Task: estimate the MACE-MPA-0 (machine-learned potential) result for neutral antisite calcium on the arsenic sublattice in Ca3AsP2 (P-62m) (36-atom cell, from the pure elements).
Answer: formation energy E_f 3.4 eV

Task: estimate the OFR2 result for a neutral vacant iridium site (next to 6 La and 3 Sb) in LaIrSb (P31m) (27-atom cell, from the pure elements) (remark: doubtful: it includes the strain energy of another functional's geometry).
Answer: formation energy E_f 0.5 eV

Task: estimate the r²SCAN result for a neutral vacant platinum site (4-fold site) in Y2Pt3AlSi4 (P-4m2) (30-atom cell, from the pure elements).
Answer: formation energy E_f 3.3 eV

Q: What does r²SCAN+SOC give for a neutral vacant barium site in BaCaZn2Sn2 (P-3m1) (24-atom cell, from the pure elements)?
A: The formation energy E_f is 3.4 eV.

Task: estimate the GAM result for a neutral Rb vacancy (site 3 of 3) in Rb3BiF6 (R3) (30-atom cell, from the pure elements) (remark: doubtful: it includes the strain energy of another functional's geometry).
Answer: formation energy E_f 4.6 eV

Task: estimate the HSE06 result for a neutral Hf vacancy in HfZrC (P3m1) (27-atom cell, from the pure elements) (remark: doubtful: it includes the strain energy of another functional's geometry).
Answer: formation energy E_f 5.0 eV

Q: What does r²SCAN give for neutral antisite molybdenum on the aluminum sublattice (site 2 of 4) in WMoCuAl9 (P312) (36-atom cell, from the pure elements)?
A: The formation energy E_f is -0.3 eV.

Q: What does PET-MAD-S 1.6 (machine-learned potential) give for a neutral copper self-interstitial in Ca6Au5Cu (Cmmm) (36-atom cell, from the pure elements)?
A: The formation energy E_f is 1.1 eV.

Q: What does LDA give for a neutral silicon self-interstitial in Si11C (Pmm2) (48-atom cell, Si-rich) (remark: doubtful: it includes the strain energy of another functional's geometry)?
A: The formation energy E_f is 1.1 eV.

Q: What does r²SCAN-L give for a neutral vacant zinc site in MgCdZnSe3 (Cm) (36-atom cell, from the pure elements) (remark: doubtful: it includes the strain energy of another functional's geometry)?
A: The formation energy E_f is 3.7 eV.

Q: What does LDA give for a neutral Ga-on-Ir antisite in IrZnGa4 (I4/mcm) (24-atom cell, from the pure elements) (remark: doubtful: it includes the strain energy of another functional's geometry)?
A: The formation energy E_f is 1.4 eV.

Q: What does MS-PBEl give for a neutral vacant hydrogen site (site 1 of 2) in RbH4VO2F4 (C2/c) (24-atom cell, from the pure elements) (remark: doubtful: it includes the strain energy of another functional's geometry)?
A: The formation energy E_f is 1.0 eV.

Q: What does PBEsol give for a neutral vacant cesium site in CsCu4S3 (P4/mmm) (32-atom cell, from the pure elements)?
A: The formation energy E_f is 2.3 eV.

Q: What does PET-OMAD-S (machine-learned potential) give for a neutral vacant platinum site in ScRhPtZn (F-43m) (32-atom cell, from the pure elements)?
A: The formation energy E_f is 1.9 eV.

Task: estimate the PET-OMat-S (machine-learned potential) result for a neutral vacant scandium site (next to 2 Al, 6 Mg and 6 Sc) in Mg5Sc6Al (Cmmm) (36-atom cell, from the pure elements).
Answer: formation energy E_f 1.5 eV

Q: What does MS-B86bl give for a neutral nickel self-interstitial in ZrNiSi (Pnma) (24-atom cell, from the pure elements) (remark: doubtful: it includes the strain energy of another functional's geometry)?
A: The formation energy E_f is 2.3 eV.